Computed values

Calculations on a regular Si-O bond near the interface of SiO2 on Si0.5Ge0.5(001) strained to Si (0.8 Å into the amorphous SiO2 from interface 1, total charge 0, reaction: among the atoms of Si-O + H2O, a step that breaks O-H and forms Si-O, Si-O and O-H) with hybrid DFT (HSE06) (remark: one path at one site in one model; a more direct path may be much lower; not checked against measurements) yield an energy barrier from the initial state to the transition state of 2.18 eV and an energy of the transition state relative to the final state of 0.85 eV.